First-principles data

| compound | symmetry | case | functional | result |
|---|---|---|---|---|
| Nb8Ru | I4/mmm | +1% uniaxial strain along [100] | GFN1-xTB (tight binding) | strain energy per atom 0.768 meV atom⁻¹; uniaxial tensile stress (negative in compression) 0.957 GPa |
| stannite-type CdCu₂GeTe₄ | - | +2% uniaxial strain along [001], other dimensions held | PET-OMat-S (machine-learned potential) | strain energy per atom 2.154 meV atom⁻¹; uniaxial tensile stress (negative in compression) 1.147 GPa |
| KSeO₄ | P-1, No. 2 | +2.25% uniaxial strain along [100], other dimensions held | r2SCAN | strain energy per atom 0.273 meV atom⁻¹; uniaxial tensile stress (negative in compression) 0.595 GPa |
| C₈H₇BrO₂ | P-1, No. 2 | +2% biaxial strain in the (001) plane, other dimensions held | rVV10 | strain energy per atom 0.576 meV atom⁻¹; average in-plane stress (tensile positive) 0.446 GPa |